Simulation summary

Formula; Space group; Case; Theory; Result
germanium tetrafluoride (GeF4); I-43m, no. 217; P = 6 GPa; PBEsol+D3(BJ); computed smallest direct gap 4.826 eV
NaCaAsO4; I-4; -; DFT (PBEsol); enthalpy of formation -1.99 eV per atom
Al3Ge; Pm-3m, no. 221; -; vdW-DF2; bulk modulus K 43 GPa
ordered CdS0.5Se0.25Te0.25; I-42m, no. 121; -; rSCAN; orientationally averaged effective hole mass (harmonic average) 0.267 mₑ